| Formula | Space group | System | Theory | Remark | Result |
|---|---|---|---|---|---|
| deprotonation of [TiO(C2H3O2)2(H2O)2] to [Ti(C2H3O2)2(OH)3]⁻ and H⁺ in aqueous solution | - | ligand, in any protonation state: acetate | r²SCAN-D4/SMD//B3LYP-D4 with no outer waters and a literature proton hydration energy | the same calculation in ωB97M-V/SMD missed its lab check; the method's mean absolute error on like measurements is 4.0 log units | pKa at 25 °C 3.5 |
| a shorted capacitor of polar (Pca21) HfO2 (111) between Ru(0001) electrodes | - | 6 cation planes thick, hcp Ru strained to fit the film, abrupt single-domain model, polarization counted from cubic fluorite, with 1/2 O added and 1/2 H added for each outermost cation at its top interface, polarized toward the top interface | RPBE on r²SCAN+rVV10 geometries | not checked against measurements | shift of the top interface's electron barrier from the stoichiometric interface's 0.06 eV |
| SiH4* dissociation to SiH3* and H* on the Ni/Si-terminated NiSi(111) surface at a preadsorbed CH2CHCH2 coverage of 1.7 nm⁻² | - | slab area 1.16 × 10⁻¹⁴ cm² per cell | harmonic transition-state theory on rev-vdW-DF2 | this method missed its lab check on clean surfaces' barriers; it may split as it lands | log10 of the forward rate constant in s⁻¹ (200 °C) 11.4; log10 of the forward rate constant in s⁻¹ (300 °C) 11.5; log10 of the forward rate constant in s⁻¹ (400 °C) 11.6 |
| amorphous In-Ga-Zn-O (In:Ga:Zn = 2:3:1) | - | Ga atom (bonded to 4 O; 2.73 Å from the defect) at interstitial H (charge -1; as H on metal; nearest metals Ga at 1.6 Å, Ga at 2.3 Å, Ga at 2.5 Å, Ga at 2.7 Å and Ga at 3.0 Å) | r2SCAN meta-GGA | not checked against measurements; a learned potential made the glass; usually not the lowest form at this charge; without the cell's charged background, about 0.2 eV higher per unit of positive charge; with the core hole its sign may differ | initial-state Ga 1s binding-energy shift (relative to its element's mean in the defect-free film) 0.05 eV; initial-state Ga 1s binding-energy shift (relative to the same atom without the defect) 0.06 eV |
| a single Sb adatom on Al(100) | - | - | r²SCAN+rVV10 | - | distance to the nearest Al atom (at its lowest site) 2.78 Å; height above the clean surface's outermost atom (at its lowest site) 1.84 Å; Bader charge (at its lowest site) -1.35 e; magnitude of its Hirshfeld spin moment (at its lowest site) 0.00 μB |
| encounter complex in the gas-phase protolytic reaction of CuCl with CH3CH2OH yielding Cu(CH3CH2O) and HCl | - | S = 0 | ωB97X-D3(BJ) | - | Cu-Cl distance (bond that the reaction breaks) 2.09 Å; Cu-Cl Mayer bond order (bond that the reaction breaks) 0.96; H-O distance (bond that the reaction breaks) 0.96 Å; H-O Mayer bond order (bond that the reaction breaks) 0.95; Cu-O distance (bond that the reaction forms) 1.96 Å; Cu-O Mayer bond order (bond that the reaction forms) 0.35 |
| amorphous La2Si2O7 network | - | reaction Si-O + HF → Si-F + H-O of one molecule with one Si-O bond, single typical site: bond length 1.66 Å, Si under attack with 4 O neighbors, departing O with 2 Si neighbors and a bond angle of 118° | r²SCAN on r²SCAN+rVV10 geometries | barely checked against measurements; a learned potential made the glass; other bonds change too; probably about 0.2 eV too low, to judge by coupled cluster on molecules; the search is unsure in glasses with a metal; the highest of 2 saddles; includes the molecule's move from another atom, where it may react more easily; the attacked bond doesn't fully break | activation barrier (from the molecule's lowest state beside the bond) 0.54 eV |
| Si(110) with a single hydrogen atom chemisorbed on each first-layer silicon atom | - | etch step (*Si)(*SiH)2Si• + ClF3(g) → (*Si)(*SiH)2SiF + ClF2(g) (the dangling bond taking F from ClF3), simulation box with 1.25 nm² in-plane area | HSE06-D3(BJ)//r²SCAN+rVV10 | its k-points omit Γ, so the gap may be too wide | calculated gap of the thin slab with its surface states (before the step) 1.57 eV; highest occupied level of the slab (before the step, relative to vacuum) -5.28 eV; lowest unoccupied level of the slab (before the step, relative to vacuum) -3.71 eV |
| gas-phase dissociation W(CO)5(NMe3) → W(CO)4(NMe3) + CO | - | - | ωB97M-V//ωB97X-D3(BJ) | not checked against measurements | bond dissociation energy at 0 K 1.64 eV |
| SiO2 on biaxially strained Si0.5Ge0.5(001) (in-plane lattice constant of Si) | - | Si dangling bond (backed by two Si and one Ge, a model of the Pb1 centre) near the interface, 1.0 Å into the Si0.5Ge0.5 from interface 1, total charge 0, reaction: Si• + HF → Si-F + H | LC-ωPBE | one path at one site in one model; not checked against measurements | reaction energy from separated reactants to separated products 0.47 eV |
| C on Si's site near the interface of nitrided SiO2 on the polar faces of 4H-SiC | - | 0.9 Å into the amorphous SiO2 from interface 2, the C face, (000-1), of 4H-SiC against nitrided SiO2, at a site bonded to 1 C + 3 O | HISS | one site in one model; includes a wider rearrangement of the stack; not converged with the cell's size; the same calculation in HSE06 missed its lab check | transition level above valence band of 4H-SiC (+2/0) 0.12 eV |
| periodic bulk crystal of InF3 | R-3c | etch reaction InF3(s) + Hdmae(g) → InF2(dmae)(g) + HF(g) (dmae = 2-dimethylaminoethoxide) | ωB97M-V//r²SCAN+rVV10 | only r2SCAN+rVV10 has a lab check's verdict | overall reaction energy per atom removed 2.62 eV |
| bare iridium (111) substrate | - | band of the rock of CH2 bonded to C and Ir (mixed with the rock of CH3 bonded to C; one mode per cell) at the reacting site before the step Et* + H* → C2H6 (earlier: C2H6 dissociates at a bond to H), computational cell 1.0 nm² in area | r²SCAN+rVV10 | not checked against measurements | infrared intensity (per cell, field normal to the surface) 0.0 km/mol |
| amorphous InGaZnO4 network | - | reaction In-O + H2 → In-H + H-O of one molecule with one In-O bond, typical site, 2.18 Å In–O bond between the attacked In (bonded to 5 O) and the leaving O (bonded to 1 Ga, 1 Zn and 1 In, at 114° and 126° to the bond) | r²SCAN+rVV10 | a learned potential made the glass | zero-point correction to the energy of the molecule beside the bond before it reacts (relative to the free gas and the empty glass) 0.23 eV |
| 4H-silicon carbide | - | Be_{Si}–B_{C}, 4H polytype, charge 0, spin 1/2, on the hexagonal site of Si and the quasi-cubic site of C, about Cs symmetry, nucleus: B with 3 Si at 1.93 to 1.96 Å, part of the defect and with the most spin | HSE06 hybrid DFT | this charge is never the stable one; probably depends on the cell's size; in a test radical the isotropic part was over 25% off the all-electron value | isotropic ¹¹B hyperfine coupling a -0.22 MHz; axial ¹¹B hyperfine coupling b (A∥ = a + 2b) 12.2 MHz |
| Al2Sc | Fd-3m | suspended (111)-oriented film, 0.65 nm in thickness,, slab of 5 atomic planes cleaved to leave Al 1.64 Å above the underlying Sc plane on each face, conduction along [10-1] at 300 K | r2SCAN meta-GGA | not checked against measurements; very sensitive to the Fermi level | ballistic conductance per width (Fermi level shifted by -0.2 eV) 5.83 G₀/nm; ballistic conductance per width (Fermi level shifted by -0.1 eV) 5.80 G₀/nm; ballistic conductance per width (Fermi level shifted by +0.1 eV) 2.66 G₀/nm; ballistic conductance per width (Fermi level shifted by +0.2 eV) 2.83 G₀/nm |
| fluorinated monoclinic ZrO2(-111), with 18.0 F per nm² | - | ligand transfer F* + SiCl4 → Cl* + SiFCl3, which hands Cl to a top Zr atom (originally bonded to 5 F and 3 O; already with 1 Cl in place of as many F), 1.33 nm² cell | r²SCAN+rVV10 | the product has a lower form; the starting surface has a lower form; the surface is metastable, as it has a lower form | length of the new Cl-Zr bond in the product 2.39 Å |
| hafnium nitride | Fm-3m | suspended (111)-oriented film, 0.39 nm in thickness,, conduction along [1-21] at 300 K, 3 layers of atoms, each face ending in hafnium | RPBE on rescaled r²SCAN geometries | not checked against measurements | ballistic conductance per width (Fermi level shifted by -0.2 eV) 7.38 G₀/nm; ballistic conductance per width (Fermi level shifted by -0.1 eV) 6.43 G₀/nm; ballistic conductance per width (Fermi level shifted by +0.1 eV) 5.19 G₀/nm; ballistic conductance per width (Fermi level shifted by +0.2 eV) 5.59 G₀/nm |
| Si2H6(ads) → SiH3SiH2(ads) + H(ads) on Si-terminated Mo3Si(110), PF3-precovered at 3.7 nm⁻² | - | slab area 1.35 × 10⁻¹⁴ cm² per cell | harmonic transition-state theory on r²SCAN+rVV10//rev-vdW-DF2 | the same calculation in rev-vdW-DF2 missed its lab check on clean surfaces' barriers; the layer rearranges into a higher form than its reference, and a lower one may exist | log10 of the forward rate constant in s⁻¹ (200 °C) 12.2; log10 of the forward rate constant in s⁻¹ (300 °C) 12.4; log10 of the forward rate constant in s⁻¹ (400 °C) 12.6; log10 of the backward rate constant in s⁻¹ (300 °C, per site at unit coverages) 7.5; log10 of the reaction probability per collision from the gas (300 °C, if the layer doesn't block it) 0.0 |
| titanium substituting for aluminum near the interface of amorphous Al2O3 on amorphous InGaZnO4 | - | z = 0.5 Å into a-Al2O3 (z = 0 at interface 2), bonding neighbors: 4 O | TASK | one site in one model; shallow levels aren't counted | stable charge across the gap of amorphous InGaZnO4 1 e |
| the intermediate in the aqueous cleavage of the Si-N bond of Si(NH2)3-NH2 (a cluster model of silicon nitride) by HF2⁻ | - | 1 further explicit water, etchant at 1 mol/L, associative path; at this point: adduct | ωB97M-V/SMD//B3LYP-D4 | - | Si-N Wiberg bond order (bond to the leaving group) 0.41; intrinsic atomic orbital charge on the central Si 1.76 e; intrinsic atomic orbital charge on the leaving N -0.79 e; Si-F Wiberg bond order (new bond) 0.47 |
| monoclinic arsenic triselenide | P21/c | Rh_{As} defect, site 4e (3 × Se, mean bond length 2.42 Å) | r²SCAN+rVV10 with HSE06 band edges | a charge may not be stable; a further charge may be stable | lowest stable charge -4 e |
| HfO2 | Pca21 | Sc on Hf's site next to a vacancy of O, charge +2, spin 1/2, on the O site with 3 Hf at a mean 2.10 Å, about C1 symmetry, nucleus: O with 3 Hf at 2.03 to 2.26 Å, 2.54 Å from the atom with the most spin | PBEsol on HSE06 geometries | the electron may be partly the host's own | isotropic ¹⁷O hyperfine coupling a -10.9 MHz; axial ¹⁷O hyperfine coupling b (A∥ = a + 2b) -24.3 MHz; net spin on the atom (in its Voronoi cell) 0.156 electrons |
| reaction AlH3(N(CH3)3)* → AlH3* + N(CH3)3* on Al/Ni-terminated NiAl(110) precovered with 3.0 (EtCp) per nm² | - | slab area 1.64 × 10⁻¹⁴ cm² per cell | RPBE//rev-vdW-DF2 | the layer rearranges into a higher form than its reference, and a lower one may exist; only an estimate, as no saddle converged | activation barrier from the adsorbed reactant 0.94 eV |